First-principles data

## sapphire (Al$_2$O$_3$), silicon interstitial, q = +2
r2SCAN results
Si–O interatomic distance (3 closest O neighbours): 1.66 angstrom
Si–O bond-stretching stiffness for each of the 3 O atoms closest to Si: 21.3 eV/Å²
distance between Si and its nearest Al neighbour: 2.19 angstrom
Si–Al stretching force constant for the nearest Al atom: 19.5 eV/Å²

## monoclinic Ga$_2$O$_3$, silicon interstitial, q = +4
PBEsol results
distance between Si and its nearest O neighbour: 1.63 angstrom
distance from Si to each of its 2nd to 4th closest O neighbours: 1.67 angstrom